DFT results

A substitutional Bi impurity at the Sn site (BiSn) in Au-In-Sn compound Au2In3Sn (#160) (1 in 4) was studied in r²SCAN, where its a-axis lattice constant equals 4.689 Å, its cell length c equals 23.04 Å, its average of the 4 shortest interatomic distances from the doping site equals 2.943 Å and its relative change in volume per atom equals 1.061 %.